Computed values

At the WC level, HfN [P63/mmc] shows a D(E) averaged from about 0.2 eV below to about 0.2 eV above EF of 0.262 states/eV per atom and a mean Fermi velocity ⟨vF⟩ of 5.263 10⁵ m/s. At the HSE12 level, Pt [I4/mmm] shows a D(E) averaged from about 0.2 eV below to about 0.2 eV above EF of 0.707 states/eV per atom and a mean Fermi velocity ⟨vF⟩ of 10.67 10⁵ m/s. According to DFT-r2SCAN, NSeTiZr [P-6m2] has a D(E) averaged from about 0.2 eV below to about 0.2 eV above EF of 0.407 states/eV per atom. At the WC level, TiAuAl [I4mm] shows a D(E) averaged from about 0.2 eV below to about 0.2 eV above EF of 0.568 states/eV per atom and a mean Fermi velocity ⟨vF⟩ of 3.915 10⁵ m/s.